Relaxed structures from a DFT study of the aqueous equilibrium [Fe(C2HO4)(H2O)4]⁺ ⇌ [Fe(C2O4)(H2O)4] + H⁺; ligand, in any protonation state: oxalate

They can include metastable forms and fragments. Learned potentials proposed many of the starting structures.

A dissolved species (2 C, 1 Fe, 11 H and 9 O atoms, charge +1, quintet), relaxed in B3LYP-D4 in a continuum of water:
23
pbc="F F F"
Fe 0.694 0.504 0.129
O -2.328 -2.349 -1.986
C -2.7 -2.233 -0.72
O -3.648 -2.831 -0.261
C -1.811 -1.266 0.116
O -0.87 -0.737 -0.548
O -2.091 -1.106 1.313
O -0.294 2.238 -0.709
O -0.296 0.756 2.048
O 1.692 0.213 -1.761
O 2.302 1.759 0.817
O 1.769 -1.174 0.979
H -1.544 -1.774 -2.125
H -1.046 0.109 1.976
H 0.245 3.009 -0.949
H -1.058 2.593 -0.226
H -0.706 1.624 2.183
H 1.268 0.606 -2.541
H 1.909 -0.698 -2.016
H 2.122 2.712 0.854
H 2.689 1.534 1.679
H 2.473 -1.577 0.446
H 1.229 -1.913 1.301

A dissolved species (2 C, 1 Fe, 9 H and 8 O atoms, charge +1, quintet), relaxed in B3LYP-D4 in a continuum of water:
20
pbc="F F F"
Fe 0.059 0.48 -0.305
O -1.122 0.327 1.412
C -1.173 -0.788 2.012
O -1.806 -1.094 3.026
C -0.306 -1.895 1.35
O 0.351 -1.653 0.347
O -0.32 -3.073 1.917
O -0.425 2.528 -0.667
O 1.782 1.113 0.829
O 1.363 0.186 -1.965
O -1.571 -0.135 -1.578
H -0.91 -3.041 2.701
H 0.28 3.192 -0.617
H -0.951 2.756 -1.451
H 2.426 0.434 1.089
H 2.307 1.858 0.495
H 1.098 -0.481 -2.62
H 2.294 0.001 -1.759
H -1.749 0.358 -2.395
H -1.626 -1.074 -1.82

A dissolved species (2 C, 1 Fe, 11 H and 9 O atoms, charge +1, quintet), relaxed in B3LYP-D4 in a continuum of water:
23
pbc="F F F"
Fe 0.052 -0.716 0.155
O -1.481 3.653 0.481
C -0.599 3.614 -0.505
O -0.319 4.586 -1.17
C 0.039 2.211 -0.733
O -0.372 1.328 0.08
O 0.859 2.088 -1.652
O 1.48 -0.434 1.755
O 1.611 -0.477 -1.357
O -1.515 -0.917 1.638
O 0.46 -2.838 0.226
O -1.368 -1.14 -1.422
H -1.008 -1.364 -2.295
H -1.36 -1.529 2.375
H 2.423 -0.522 1.541
H 0.428 -3.304 -0.626
H 1.499 0.472 -1.623
H -2.063 -1.795 -1.25
H 1.312 -3.082 0.623
H 2.517 -0.551 -1.017
H -2.409 -1.116 1.319
H 1.352 -0.922 2.584
H -1.539 2.754 0.873

A dissolved species with 12 outer waters (2 C, 1 Fe, 33 H and 20 O atoms, charge +1, quintet), relaxed in B3LYP-D4 in a continuum of water:
56
pbc="F F F"
Fe 0.487 0.664 0.426
O -0.6 0.784 2.238
C -0.822 -0.256 2.911
O -1.578 -0.354 3.894
C -0.058 -1.514 2.378
O 0.592 -1.379 1.338
O -0.113 -2.648 2.99
O 0.265 2.772 0.147
O 2.336 1.171 1.484
O 1.698 0.386 -1.302
O -1.259 0.072 -0.666
H -0.684 -2.695 3.851
H 1.037 3.15 -0.321
H -0.564 3.142 -0.241
H 2.987 0.419 1.478
H 2.773 1.896 1.005
H 1.255 0.44 -2.189
H 2.287 -0.413 -1.312
H -1.478 0.612 -1.462
H -1.241 -0.876 -0.982
O -3.413 1.489 0.592
H -3.443 1.499 1.577
H -2.712 0.852 0.348
O 2.852 2.903 -0.849
H 3.37 3.361 -1.527
H 2.638 2.019 -1.218
O 3.997 -0.955 1.385
H 4.941 -0.742 1.436
H 3.856 -1.298 0.471
O 3.254 -1.808 -1.131
H 2.598 -2.534 -0.981
H 3.832 -2.097 -1.852
O -2.201 3.484 -0.747
H -2.607 4.361 -0.684
H -2.739 2.87 -0.175
O -1.852 1.754 -2.791
H -2.682 1.58 -3.261
H -2.03 2.517 -2.187
O -3.559 1.559 3.376
H -2.891 0.905 3.683
H -4.407 1.223 3.704
O -1.498 -2.753 5.13
H -1.81 -1.837 4.962
H -2.28 -3.32 5.038
O 0.449 0.647 -3.673
H 0.918 1.168 -4.342
H -0.364 1.161 -3.442
O -1.165 -2.436 -1.61
H -0.95 -2.292 -2.564
H -0.368 -2.87 -1.236
O -0.558 -1.856 -4.241
H 0.137 -2.421 -4.611
H -0.137 -0.971 -4.125
O 1.189 -3.405 -0.415
H 1.285 -4.305 -0.069
H 1.029 -2.829 0.367

A dissolved species with 12 outer waters (2 C, 1 Fe, 35 H and 21 O atoms, charge +1, quintet), relaxed in B3LYP-D4 in a continuum of water:
59
pbc="F F F"
Fe -0.423 -0.597 -0.035
O -1.35 3.406 2.135
C -0.838 3.682 0.96
O -0.51 4.815 0.652
C -0.629 2.483 -0.012
O -0.914 1.362 0.479
O -0.186 2.722 -1.152
O 1.144 -0.596 1.45
O 1.083 0.266 -1.441
O -2.085 -1.122 1.371
O -0.057 -2.685 -0.169
O -1.856 -0.569 -1.665
H -1.579 -1.087 -2.458
H -1.76 -1.856 1.94
H 1.867 0.041 1.256
H -0.726 -3.194 -0.693
H 0.672 1.132 -1.663
H -2.693 -0.992 -1.375
H 0.837 -2.935 -0.535
H 1.888 0.513 -0.916
H -2.823 -1.504 0.84
H 0.879 -0.501 2.396
H -1.567 2.434 2.309
O 1.593 -1.614 -3.322
H 2.169 -1.32 -4.044
H 1.461 -0.828 -2.732
O 3.032 1.012 0.298
H 3.101 2.006 0.374
H 3.942 0.685 0.238
O -3.767 -2.204 -0.497
H -3.295 -2.962 -0.914
H -4.716 -2.374 -0.592
O 1.896 5.303 2.254
H 1.728 4.926 3.131
H 1.02 5.326 1.826
O -2.029 1.029 3.083
H -2.216 0.315 2.427
H -2.82 1.101 3.638
O -1.028 -2.238 -3.684
H -0.052 -2.065 -3.688
H -1.328 -2.145 -4.6
O -1.952 -3.88 -1.704
H -1.937 -4.832 -1.882
H -1.67 -3.434 -2.539
O 3.224 3.683 0.386
H 2.792 4.186 1.114
H 2.776 4.008 -0.431
O -0.622 -3.11 2.574
H -0.283 -3.167 1.652
H -0.989 -3.983 2.778
O 0.083 -0.682 3.967
H -0.242 -1.562 3.693
H -0.673 -0.076 3.812
O 2.29 -3.317 -1.29
H 3.053 -2.96 -0.81
H 2.191 -2.74 -2.086
O 1.773 4.533 -1.818
H 1.003 3.95 -1.621
H 2.12 4.213 -2.664
